Computed values

compound & symmetry & functional & result \\
\hline
TlVO$_9$S$_2$ & P2$_1$2$_1$2$_1$ & r2SCAN meta-GGA & average atomic basin volume of thallium from Bader analysis 31.1 Å^3; average atomic basin volume of vanadium from Bader analysis 6.6 Å^3; average atomic basin volume of sulfur from Bader analysis 3.6 Å^3; average atomic basin volume of oxygen from Bader analysis 15.5 Å^3 \\
Zn$_3$Pd$_{12}$As & P4/mmm & r2SCAN meta-GGA & average atomic basin volume of palladium from Bader analysis 15.5 Å^3; average atomic basin volume of zinc from Bader analysis 11.2 Å^3; average atomic basin volume of arsenic from Bader analysis 15.1 Å^3 \\
Sc8NiIn3 & P63mc & r2SCAN meta-GGA & average atomic basin volume of scandium from Bader analysis 14.0 Å^3; average atomic basin volume of nickel from Bader analysis 33.6 Å^3; average atomic basin volume of indium from Bader analysis 39.8 Å^3 \\
AlNi$_3$La$_2$Si$_4$ & P$\bar{4}$m2 & r2SCAN meta-GGA & average atomic basin volume of lanthanum from Bader analysis 19.9 Å^3; average atomic basin volume of nickel from Bader analysis 15.0 Å^3; average atomic basin volume of aluminum from Bader analysis 7.6 Å^3; average atomic basin volume of silicon from Bader analysis 18.5 Å^3 \\
Ga$_8$Cu$_4$Y & I4/mmm & r2SCAN meta-GGA & average atomic basin volume of yttrium from Bader analysis 15.7 Å^3; average atomic basin volume of copper from Bader analysis 13.4 Å^3; average atomic basin volume of gallium from Bader analysis 16.1 Å^3 \\
Pd$_7$Y & Fm$\bar{3}$m & r2SCAN meta-GGA & average atomic basin volume of yttrium from Bader analysis 12.6 Å^3; average atomic basin volume of palladium from Bader analysis 16.4 Å^3 \\
SnFeZnO$_4$ & P4$_1$22 & r2SCAN+U & average atomic basin volume of zinc from Bader analysis 8.8 Å^3; average atomic basin volume of iron from Bader analysis 12.2 Å^3; average atomic basin volume of tin from Bader analysis 9.8 Å^3; average atomic basin volume of oxygen from Bader analysis 13.1 Å^3 \\
Pd$_4$Ca$_2$Si$_3$ & Cmce & r2SCAN meta-GGA & average atomic basin volume of calcium from Bader analysis 12.7 Å^3; average atomic basin volume of palladium from Bader analysis 20.0 Å^3; average atomic basin volume of silicon from Bader analysis 15.7 Å^3 \\
PbNa$_8$Si$_6$O$_{18}$ & R$\bar{3}$m & r2SCAN meta-GGA & average atomic basin volume of sodium from Bader analysis 8.4 Å^3; average atomic basin volume of lead from Bader analysis 13.3 Å^3; average atomic basin volume of silicon from Bader analysis 2.8 Å^3; average atomic basin volume of oxygen from Bader analysis 17.1 Å^3 \\
ZrHfCSe & P$\bar{3}$m1 & r2SCAN meta-GGA & average atomic basin volume of hafnium from Bader analysis 12.7 Å^3; average atomic basin volume of zirconium from Bader analysis 13.1 Å^3; average atomic basin volume of carbon from Bader analysis 15.1 Å^3; average atomic basin volume of selenium from Bader analysis 23.8 Å^3 \\
La3Rh2PtIn3 & P-62m & r2SCAN meta-GGA & average atomic basin volume of lanthanum from Bader analysis 22.2 Å^3; average atomic basin volume of rhodium from Bader analysis 26.0 Å^3; average atomic basin volume of platinum from Bader analysis 25.8 Å^3; average atomic basin volume of indium from Bader analysis 22.3 Å^3 \\
Sr3AuAl3Si2 & P-62m & r2SCAN meta-GGA & average atomic basin volume of strontium from Bader analysis 18.3 Å^3; average atomic basin volume of gold from Bader analysis 35.0 Å^3; average atomic basin volume of aluminum from Bader analysis 16.7 Å^3; average atomic basin volume of silicon from Bader analysis 33.3 Å^3 \\